With r2SCAN, we obtain for SmRe4Si2 (P42/mnm, tetragonal) a reflection dip wavelength λ_dip of 580 nm and a dip reflectance of 48 %.